First-principles data

Task: estimate the DFT-r2SCAN result for TaPd₁₂Zn₃ (space group P4/mmm, tetragonal).
Answer: average volume per atom 14.7 Å3/atom

Task: estimate the DFT-r2SCAN result for Pd₆Ge₂Si (space group P-62m, hexagonal).
Answer: mean Bader effective charge QB of Pd -0.28 e, mean Bader effective charge QB of Ge 0.41 e and mean Bader effective charge QB of Si 0.87 e